| Formula | Space group | Case | Theory | Remark | Result |
|---|---|---|---|---|---|
| gas-phase fragmentation [HfO(OH)]⁺ → [HfO]⁺ + OH | - | - | ωB97M-V//ωB97X-D3(BJ) | not checked against measurements | dissociation energy at 0 K 5.36 eV |
| two-atom system of uncharged Ni and Re in free space | - | lowest electronic state found, head-on collision, vs. center-of-mass energy | scalar-relativistic MP2 | not checked against measurements; lacks spin-orbit coupling, which matters here; less sure, as one determinant describes the pair poorly; far from CCSD(T), as second order isn't enough | internuclear separation at closest approach for E = 1 eV 1.749 angstrom; internuclear separation at closest approach for E = 3 eV 1.637 angstrom |
| rhombohedral indium gallium zinc oxide | R3m | substitutional Mg on the In site (Mg_In), ordered model, q = -1, n_def = 1×10²⁰ cm⁻³, without phonon-carrier scattering | r2SCAN + T-matrix and Boltzmann transport | this method missed its lab check on dopants that give free carriers; the defect's scattering is probably a little low; the real, disordered material conducts heat much less well | κL (⊥ c, 300 K) 24.8 W/m-K; κph(300 K) along c 18.7 W/m-K |
| a-InZnO (In:Zn = 1:5) | - | Zn atom (neighbours O at 1.91, 1.95 and 1.96 Å; H at 1.73 Å; nearest metal Zn at 2.97 Å; 1.73 Å from the defect) at interstitial H (charge 0; as H on metal; nearest metals Zn at 1.7 Å, Zn at 1.7 Å, Zn at 2.4 Å, Zn at 2.7 Å and Zn at 2.8 Å) | LAK on r2SCAN geometries | a learned potential made the glass; the isotropic part lacks core polarization; this form is never the stable one in HSE06 | a_iso(⁶⁷Zn) -28.9 MHz; smallest-magnitude principal value of the ⁶⁷Zn hyperfine tensor -15.4 MHz; ⁶⁷Zn hyperfine principal value (intermediate in magnitude) -29.4 MHz; ⁶⁷Zn hyperfine coupling Azz (largest-magnitude principal value) -41.9 MHz |
| hexagonal La2O3 | P-3m1 | Si on La's site next to interstitial H, in its lowest form at each charge | r2SCAN | not checked against measurements | (0/2-) thermodynamic transition level above the valence band edge 4.03 eV; d(ET − EV)/dp, 0/-2 level 25 meV/GPa; pressure coefficient of EC − ε(0/-2) -23 meV/GPa |
| reaction [ZrBr(OH)₃(H₂O)₂] (distorted octahedral, S = 0) → [ZrBr(OH)₃(H₂O)] (trigonal bipyramidal, S = 0) in water | - | balanced with H2O(l) | LC-ωPBE-D3(BJ)/SMD//B3LYP-D4 with no outer waters | not checked against measurements | Gibbs energy change under standard-state conditions at 25 °C 25.0 kJ mol⁻¹ |
| beta-silicon nitride | - | O-O pair (Oᵢ–O_N), charge 0, spin 1/2, on the N site with 3 Si at a mean 1.73 Å, about Cs symmetry, nucleus: Si with 4 N at 1.73 to 1.77 Å, 2.49 Å from the atom with the most spin | DD-PBE0 on HSE06 geometries | the isotropic part lacks core polarization | isotropic hyperfine interaction with the ²⁹Si nucleus -2.64 MHz; ²⁹Si dipolar hyperfine coupling T (A∥ = a_iso + 2T) -0.58 MHz |
| bare Rh(111) | - | surface Rh atom (bonded to 9 Rh, and to 2 O of the adsorbate; 0.1 Å above the adsorbate-free surface's top heavy atom; one of 2 alike) beside intact adsorbed RuO4, coverage 1.01 per nm² | r2SCAN on r2SCAN+rVV10 geometries | partly dissociated, with a bond stretched by over 18%; at best metastable, as a reacted form is lower | Bader effective charge of rhodium in the ground state 0.34 e; final-state partial charge on Rh from Bader analysis, including the charge of the core hole 0.18 e |
| the gas-phase dissociative electron attachment e⁻ + W(NtBu)2(NMe2)2 → W(NtBu)(NMe2)2 + NtBu⁻ | - | - | PBE0-D3(BJ)//ωB97X-D3(BJ) | not checked against measurements | thermochemical threshold at 0 K 5.21 eV |
| (3 NH₂ + NH₃)/AlN(0001) with one adsorbate atop every surface Al | - | band of the N-H stretch of hydrogen-bonded NH3 bonded to Al (the higher in wavenumber of 2 such; 3 modes per cell), simulation cell of 1.0 nm² | PBEsol | not checked against measurements; the slab has an unscreened polarization field; rough, from few k-points | IR intensity per cell summed over both in-plane directions 2800 km/mol |
| a-InGaO (In:Ga = 1:5) | - | Ga atom (bonded to 4 O; 3.64 Å from the defect) at an O vacancy holding two H (charge +2; as one H on metal and a hydroxyl; the missing O was bonded to 3 Ga; nearest metals Ga at 2.0 Å, Ga at 2.2 Å, Ga at 2.6 Å, Ga at 3.2 Å and Ga at 3.4 Å) | LAK on r2SCAN geometries | such values missed their lab check; a learned potential made the glass | gallium-71 quadrupolar coupling C_Q 12.6 MHz |
| In-Ga-Zn oxide (amorphous, 4:2:3 metal atomic ratio) | - | O atom (neighbours Ga at 1.87 Å (which has 3 O), Zn at 1.97 Å (4 O), Zn at 2.01 Å (4 O), In at 2.44 Å (6 O); 2.86 Å from the defect) at an O vacancy (charge +1; the missing O was bonded to 1 In, 1 Ga and 1 Zn; nearest metals Ga at 1.7 Å, In at 2.3 Å, Zn at 2.4 Å, In at 2.9 Å and Zn at 3.2 Å) | r2SCAN | a learned potential made the glass; it may ionize in a larger cell; this form is never the stable one in HSE06 | spin-up minus spin-down s-electron count in the atomic PAW sphere 0.005 electrons; p-orbital spin population in the atom's PAW sphere 0.049 electrons |
| GaMe3 adsorbed on Ge(100)-(2×1), with one OH and one H on each dimer, and every OH on the same side of the row | - | coverage 0.78 per nm², reacted: split into GaC2H7O (with OH from the surface, on O) and CH3 (on Ge), 1 Ga-C bond opened | HSE06-D3//r2SCAN+rVV10 | not checked against measurements; other products may be lower | reactive adsorption energy E_ads vs. gas-phase adsorbate (more negative = stronger binding) -1.70 eV |
| hexagonal vanadium disilicide | P6₂22 | randomly distributed substitutional Si on V sites, V-site fraction 10%, overall site fraction 3.2/100, no phonons, direction-averaged | LDA + Kubo-Greenwood on PBEsol geometries | not checked against measurements; the host has few or slow carriers, so it may be off severalfold | residual (zero-temperature) resistivity 152 μΩ-cm; residual resistivity per unit defect concentration 48 μΩ cm per % of sites |
| dissociation step *Al(C₂H₅)Cl → *AlCl + *C₂H₅ on the (110) facet of RhAl terminated by both Al and Rh | - | - | r2SCAN+rVV10//rev-vdW-DF2 | the same calculation in rev-vdW-DF2 missed its lab check | ETS − EIS, with the adsorbed reactant as initial state 0.44 eV |
| gaseous ZnF(NH2) | - | name: amidofluorozinc | PBE0-D3(BJ)//ωB97X-D3(BJ) | not checked against measurements | vertical IP 9.94 eV; adiabatic ionization energy 9.51 eV; adiabatic electron affinity Eea 0.29 eV; anion VDE 1.38 eV |
| PhSH adsorbed on amorphous SiO2 with 4.1 OH per nm² | - | coverage 0.69 per nm², intact | r2SCAN+rVV10 | one small patch, and a learned potential made the glass; the surface is metastable, as it has a lower form | E_def,surf 0.06 eV; E(adsorbate in adsorbed geometry) − E(relaxed free adsorbate) 0.01 eV; interaction energy of the deformed adsorbate and surface -1.01 eV; ΔEc,nl on adsorption (nonlocal dispersion term) -0.49 eV |
| polar orthorhombic (Pca21) Hf0.5Zr0.5O2 with Ge on 6.25% of the cation sites | - | (001) film at -1% biaxial strain, one quasi-random Hf15Zr15Ge2O64 cell, single domain, axis 1 the long one and 3 along the polarization as counted from fluorite | LDA | not checked against measurements | effective piezoelectric coefficient d33,f of a clamped film along the film normal -3.72 pm/V |
| HF₂⁻ attack on a Sn(OH)₃-OSn(OH)₃ cluster representing SnO₂ with Sn–O bond rupture in aqueous medium | - | no further explicit waters, etchant at 1 mol/L, a path on which the metal first binds the new group | PBE0-D3(BJ)/SMD//B3LYP-D4 | this method missed its lab check; the change with temperature is unreliable; the metal has fewer neighbors than in many solids, so may react far more easily than its film; the metal may hold too few waters; with so few waters the separated reactants lie too high, so the etchant seems too reactive; ωB97M-V's barriers on metals are below measured ones; forms with a further bridge, which can be much lower, were left out | log10 of the Eyring rate constant per bond (s⁻¹) at 80 °C and 1 M etchant -1.1 |
| hexagonal gallium nitride | - | substitutional Ce on the Ga site (Ce_Ga) | HSE06 | not checked against measurements | spectral width of the emission at T = 300 K (h⁺ capture, initial q = 0) 0.58 eV |
| unsupported (010) nanosheet comprising 4 cationic layers of antipolar Pbca-Hf₀.₅Zr₀.₅O₂ | - | indices based on a 10.0 × 5.2 × 5.1 Å unit cell, layered Hf/Zr ordering, bare surfaces | r2SCAN+rVV10 | not checked against measurements | mean surface M–(μ_2-O) bond distance 1.96 angstrom; mean Bader charge of 2-coordinate oxygen at the surface -1.21 e; mean surface M–(μ_3-O) bond distance 2.09 angstrom; mean Bader charge of 3-coordinate oxygen at the surface -1.33 e; mean surface M–(μ_4-O) bond distance 2.25 angstrom; mean Bader charge of 4-coordinate oxygen at the surface -1.38 e |
| CH₃F* → CH₃* + F* on the N-terminated ε-TaN(101̄1) surface | - | - | optB88-vdW//rev-vdW-DF2 | the same calculation in rev-vdW-DF2 missed its lab check; a structure isn't fully relaxed | ETS − EIS, with the adsorbed reactant as initial state 0.31 eV; ETS − E(gas-phase reactant) -0.59 eV |
| gas-phase reaction WOBr4 → WBr4 + O | - | - | RPBE//PBE0-D3(BJ) | not checked against measurements | enthalpy change for the reaction at 298 K 592.4 kJ mol⁻¹ |
| Si(110) surface with all other sites capped by H | - | band of the rock of SiH2 bonded to Cl and Ge (one mode per cell) at the reacting site before the step SiH2Cl* → SiH* + HCl(g) (at two bonded surface atoms (Ge-SiH2Cl and Ge-H)), simulation cell of 1.3 nm² | PBEsol | not checked against measurements; rough, from few k-points | IR intensity per cell summed over both in-plane directions 0.6 km/mol |